1. adsorbate-free Ru (0001) facet, Cl atom (in AlCl2; bonded to Al, and to Ru of the surface) of reacted AlCl3 (split into AlCl2 (on Ru) and Cl (on Ru)), areal coverage of 0.99 per square nanometer: PBEsol ΔSCF on r2SCAN+rVV10 geometries (remark: not checked against measurements; other products may be lower) Cl 2p3/2 core-electron binding energy shift (ΔCEBE) relative to Cl bound to Al in an isolated AlCl3 molecule once the adsorbate-free substrate's work function is added -2.70 eV
2. MgO [Fm-3m], Zn on Mg's site, neutral: HSE06 isotropic on-site force constant of Zn 10.1 eV/Å²
3. neutral Tc atom interacting with a neutral Pd atom in vacuum, lowest potential curve found, separated-atom asymptote set to zero: scalar-relativistic ωB97M-V (remark: not checked against measurements) V(r = 0.3 Å) 11558.3 eV, V(r = 0.35 Å) 7950.2 eV, V(r = 0.4 Å) 5470.7 eV, V(r = 0.45 Å) 3876.5 eV, V(r = 0.5 Å) 2842.1 eV, V(r = 0.6 Å) 1624.6 eV
4. aniline adsorbed on a free monolayer of MoS2, associative (non-dissociative) adsorption at 0.72 nm⁻²: r2SCAN+rVV10 net QTAIM charge of the adsorbate 0.07 e, E_vac(after adsorption) − E_vac(before adsorption) 0.01 eV
5. Ag(111) (clean surface), ordered monolayer of the phosphonic acid C10H6F17O3P (R-PO(OH)2 → RPO3H* + ½ H2, R = 1H,1H,2H,2H-perfluorodecyl): BEEF-vdW on rev-vdW-DF2 geometries (remark: this kind of calculation missed its lab check) energetically most favorable coverage on a per-molecule basis (out of 2.32, 2.78 and 3.47) 2.78 molecules/nm²
6. quartz (SiO2) [P3_221, no. 154], N-Na pair (N_O–Na_i), charge +1, C1 symmetry, local vibrational mode: the highest of 2, an asymmetric Si-N-Si stretch, in a phonon gap: r2SCAN (remark: its lab check passed, but had no case like this) harmonic wavenumber ν̃ 1021 cm⁻¹, harmonic frequency ω with nitrogen-15 substituted for the defect's nitrogen-14 atom 1014 cm⁻¹, harmonic frequency with ¹⁸O substituted for ¹⁶O at a nearby O site 1012 cm⁻¹
7. NiAl [Pm-3m, no. 221], V_Al–O complex, 4 Al and 1 Ni neighbouring O, after migration of one Ni from its own sublattice to that of Al, energy to create the vacancy included, O supplied by O2 gas, Al removed to a pure Al reservoir: r2SCAN (remark: not checked against measurements) heat of solution without zero-point correction 0.21 eV, E_sol (with ZPE) 0.23 eV
8. hexagonal GaN, As-vacancy pair (AsN–VGa), net magnetization 1 μB (q = -2), 0 μB (q = -3): HISS generalized coordinate change ΔQ, charge states -2/-3 1.90 amu^½ Å, largest atom displacement on changing charge state, -2/-3 0.17 Å
9. a-InGaZnO4 with interstitial H, independent structural model 8 with 168 atoms: HISS + transition-state theory with r2SCAN prefactors (remark: a learned potential made the glass; the activation energy is too high, to judge by measurements; corrected for the glass's own relaxation) activation energy Ea for diffusion of the defect with charge +1 between 100 and 400 °C 1.42 eV, log10 of the Arrhenius prefactor of the diffusivity in cm²/s for charge +1 between 100 and 400 °C -1.6
10. Hf4Al3 [P6/mmm, no. 191], r²SCAN geometry: PBEsol + Boltzmann transport with a constant relaxation time (remark: the same calculation in r2SCAN missed its lab check on Hall coefficients for a constant mean free path; the mean Hall coefficient's sign depends on the scattering that is assumed; so anisotropic that a polycrystal's value can lie far from the mean) low-field ordinary Hall constant at 295 K for a field applied along the a direction (positive if hole-like) 2.62 ×10⁻¹⁰ m³/C, 295 K low-field ordinary Hall coefficient (B along c, electrons negative, holes positive) 1.82 ×10⁻¹⁰ m³/C, direction-averaged initial slope dρ_H/dB of the ordinary Hall resistivity at 295 K (negative if electron-like) 2.35 ×10⁻¹⁰ m³/C
11. amorphous Si3N4 with 4.3×10¹⁴ cm⁻² NH2 and 4.3×10¹⁴ cm⁻² NH, MoCl5 adsorbed on a full inhibitor layer of pinacolborane (bound by HBpin + H* → BC6H12O2* + H2; 1.7 per nm²), 1.16 nm² of surface per supercell: r2SCAN+rVV10 (remark: not checked against measurements; one patch of a glass that a learned potential made; the slab has a lower form) molecular adsorption energy (negative if bound) -0.92 eV
12. N2 elimination from gaseous W(CO)4(N2)⁺ yielding W(CO)4⁺: ωB97M-V//ωB97X-D3(BJ) (remark: not checked against measurements; far from the other functionals) ΔE of dissociation at 0 K 1.09 eV
13. scission of surface-bound CHC(O)O into surface-bound CO2 and CH on Rh(211): harmonic transition-state theory on r2SCAN+rVV10//rev-vdW-DF2 (remark: the same calculation in rev-vdW-DF2 missed its lab check on barriers; the slab's lower magnetic state isn't used) log₁₀ of the forward rate constant kf (s⁻¹) at 200 °C 6.3, log₁₀ of the forward rate constant kf (s⁻¹) at 300 °C 7.5, log₁₀ of the forward rate constant kf (s⁻¹) at 400 °C 8.4, log10(k_rev/s⁻¹) at 300 °C, per site at unit coverages -0.4
14. TiAl [P4/mmm, no. 123], glide on (111) with slip vector 1/6[11-2], 3% tensile strain normal to the plane, including the work done against the constant normal stress: RPBE on r2SCAN geometries (remark: not checked against measurements) unstable SFE with out-of-plane relaxation only 250 mJ/m², generalised stacking fault energy at complete slip, with relaxation restricted to the normal direction 181 mJ/m²
15. a-Al2O3 (7.2 OH/nm²), reaction MoO2Br2 → MoO2Br* + Br* at a full inhibitor layer of acetylacetone (enol) (bound by Hacac + OH* → C5H7O2* + H2O; 3.6 per nm²), less one molecule per cell,, 1.11 nm² of surface per supercell: r2SCAN+rVV10 (remark: not checked against measurements; a product has no bond to the surface, and might desorb; one patch of a glass that a learned potential made; the slab has a lower form) reaction energy from the separated reactants to the adsorbed products -1.18 eV
16. Al on Ti's site in a stack of orthorhombic Hf0.5Zr0.5O2 between TiN(111) electrodes with 5.6 more O per nm², in the electrode's outer plane at interface 1, at a site bonded to 3 N + 3 O, 6.3×10¹³ per cm²: HSE06 (remark: one site in one model; run without spin; a hybrid's energy for a metal is a doubtful reference; not checked against measurements) defect formation energy with EF at the electrode's Fermi level, referenced to bulk fcc Al and hcp Ti 1.29 eV